DFT results

Within r2SCAN, Ba$_{4}$InGe$_{3}$ [Pmm2, no. 25] is found to have a log-log slope of magnetic moment versus volume of -1.42 and an inverse volume compressibility of 30.0 GPa.
Within r2SCAN, ZrPdIn$_{2}$ [P4/mmm, no. 123] is found to have a bulk modulus B$_{0}$ of 115 GPa.